DFT results

We ran HSEsol on a (001)-oriented Cs2CaF4 surface (I4/mmm) (film thickness 14.7 Å) and found that its E_vac − E_CBM is 0.53 eV.
We ran N12 on V2WSi2 (P4/mbm) (remark: doubtful: it includes the strain energy of another functional's geometry) and found that its enthalpy of formation is -0.58 eV atom⁻¹.
When the (100) surface of YAu2Ga2 (I4/mmm) (4.0 Å film) is calculated with HSE06 hybrid DFT, the electron work function is 4.44 eV.
We ran SOGGA on a (100)-oriented BaCaGe surface (Pnma) (film thickness 4.2 Å) and found that its calculated Eg (direct) is 0.276 eV.
We ran DFT (PBEsol) on LaYO3 (R-3) and found that its modulus of rigidity (Hill average) is 48.08 GPa, its Young's modulus E in the Hill approximation is 127.8 GPa, its elastic stiffness constant C11 is 230.6 GPa, its elastic stiffness constant C12 is 126.7 GPa, its elastic stiffness constant C13 is 84.30 GPa and its elastic stiffness constant C33 is 136.7 GPa.
When a 2D sheet of ZrSn2S2Se4 is calculated with DFT (PBEsol) (remark: doubtful), the ionization energy is 5.93 eV.
When a (110)-oriented ordered Hf0.5Ti0.5Se2 surface (Imma) (film thickness 5.2 Å) is calculated with GAM, the calculated band gap is 0.80 eV.
We ran sX-LDA on double perovskite Sr2AlTaO6 and found that its calculated width of the largest electronic gap close to EF is 4.788 eV and its calculated energy gap between occupied and unoccupied states is 4.788 eV.
We ran DFT (PBEsol) on Cd replacing Bi (Cd_Bi) in ScTl2BiS4 (P2/m) (1 in every 4 substituted) and found that its substitution energy E_sub is 0.31 eV.
We ran SOGGA on Sc6IrRh3Cu2 (Cm) (remark: doubtful: it includes the strain energy of another functional's geometry) and found that its enthalpy of formation is -0.71 eV atom⁻¹.
We ran r2SCAN meta-GGA on Ir6Rh6TiAl3 (Fmm2) and found that its mean interatomic distance between titanium and its 12 nearest neighbouring atoms is 2.708 Å.
We ran HSE06 hybrid DFT on a (11-20)-oriented La2NiTiO6 surface (R-3) (film thickness 8.3 Å) (remark: not the ground state) and found that its ionization energy is 6.30 eV.
We ran MACE-MPA-0 (machine-learned potential) on a (11-20)-oriented SrCrF6 surface (R-3m) (film thickness 3.6 Å) and found that its surface energy σ is 0.21 J m-2.
When O replacing F (O_F) (site 1 of 2) in a sheet of PdTaF6 (1 in every 24 substituted) is calculated with r2SCAN+rVV10, the electron work function is 6.19 eV.
We ran HISS on a (001)-oriented ZrTa5Ru6 surface (P2/m) (film thickness 20.4 Å) and found that its electron work function is 4.96 eV.
When NbRu2Pt (P4/mmm) is calculated with r2SCAN meta-GGA, the unit-cell parameter a is 3.919 Å and the c lattice constant is 3.845 Å.
We ran DFT (PBEsol) on a (001)-oriented ZrCoGe surface (Pnma) (film thickness 7.1 Å) and found that its electron work function is 3.67 eV.
When neutral Co on the Fe site (Co_Fe) (next to 2 Co and 6 Fe) in Fe8Co (I4/mmm) (27-atom host supercell) is calculated with r2SCAN meta-GGA, the DOS within ~0.4 eV of EF is 0.579 states/eV per atom, the spin polarization near the Fermi level is -53.67 %, the total magnetization of the cell is 67.76 μ_B and the maximum site-projected spin moment is 2.860 μ_B.
When La substituting for Ba in BaCuSi2P3 (P21/m) (1 in 6) is calculated with HSE06 hybrid DFT, the calculated width of the largest electronic gap close to EF is 0.731 eV and the calculated energy gap between occupied and unoccupied states is 0.000 eV.
We ran PET-MAD-S 1.6 (machine-learned potential) on a (100)-oriented BeCu2Br4 surface (I-42m) (film thickness 8.4 Å) and found that its surface energy σ is 0.16 J m-2.
We ran WC on a neutral Mg-site vacancy (V_Mg) in Mg2PbF6 (P-31m) (27-atom supercell, referenced to the pure elements) (remark: doubtful: it includes the strain energy of another functional's geometry) and found that its formation enthalpy is 9.97 eV.
When martensitic NbCo2Sn is calculated with r2SCAN meta-GGA (remark: doubtful), the DOS within ~0.4 eV of EF is 0.500 states/eV per atom, the spin polarization near the Fermi level is 56.14 % and the maximum site-projected spin moment is 1.441 μ_B.
When a neutral Al-site vacancy (V_Al) in rhombohedral NdAl3B4O12 (40-atom host supercell) is calculated with TASK (remark: doubtful), the total magnetization of the cell is 6.503 μ_B and the maximum site-projected spin moment is 2.704 μ_B.
When a (110)-oriented Ti4Ru5Ga surface (P4/mmm) (film thickness 4.3 Å) is calculated with DFT (PBEsol), the surface energy σ is 2.57 J m-2.